Within LDA, wurtzite BeO with Mg on 41.7% of the cation sites (stress-free, one quasi-random Be28Mg20O48 cell) (remark: not checked against measurements) is found to have a static dielectric constant perpendicular to c at fixed strain of 8.31, a static dielectric constant along c at fixed strain of 9.32, a high-frequency relative permittivity ε∞ perpendicular to c of 3.08 and an optical dielectric constant along the c-axis of 3.13.
Within GGA-PBEsol, wurtzite-structure AlN containing 25 at.% magnesium and 25 at.% hafnium relative to total cations (zero external stress, random alloy modelled by one Al24Mg12Hf12N48 SQS) is found to have a static dielectric constant perpendicular to c at fixed strain of 9.95 and a static dielectric constant along c at fixed strain of 16.06.
wurtzite Al0.67Sc0.33N alloyed with Ga at 8.33% of the cation sites (zero external stress, random alloy modelled by one Al28Sc16Ga4N48 SQS) was studied in r²SCAN+rVV10, where its static dielectric constant perpendicular to c at fixed strain equals 9.58 and its static dielectric constant along c at fixed strain equals 13.07.
wz-Zn0.67Mg0.33O with Sn and compensating vacancies on 2.08% and 2.08% of the cation lattice sites, respectively (zero external stress, random alloy modelled by one Zn30Mg16SnO48 SQS) was studied in HSE06 (remark: not checked against measurements), where its static dielectric constant perpendicular to c at fixed strain equals 7.21 and its static dielectric constant along c at fixed strain equals 8.65.
wurtzite-structure AlN containing 16.7 at.% magnesium and 8.33 at.% tantalum relative to total cations ((0001) film, +3% biaxial strain, one Al36Mg8Ta4N48 SQS) was studied in LDA (remark: not checked against measurements), where its static dielectric constant perpendicular to c at fixed strain equals 9.38 and its static dielectric constant along c at fixed strain equals 12.55.
wurtzite Al0.67Sc0.33N alloyed with B at 2.08% of the cation sites (zero external stress, random alloy modelled by one Al31Sc16BN48 SQS) was studied in r²SCAN+rVV10, where its static dielectric constant perpendicular to c at fixed strain equals 9.55 and its static dielectric constant along c at fixed strain equals 13.72.
Within r²SCAN, wurtzite-structure GaN containing 4.17 at.% calcium and 4.17 at.% silicon relative to total cations (zero external stress, random alloy modelled by one Ga44Ca2Si2N48 SQS) (remark: not checked against measurements) is found to have a static dielectric constant perpendicular to c at fixed strain of 9.79 and a static dielectric constant along c at fixed strain of 10.78.
Within r²SCAN, wurtzite-structure GaN containing 16.7 at.% magnesium and 16.7 at.% titanium relative to total cations (zero external stress, random alloy modelled by one Ga32Mg8Ti8N48 SQS) (remark: not checked against measurements) is found to have a static dielectric constant perpendicular to c at fixed strain of 10.85 and a static dielectric constant along c at fixed strain of 12.58.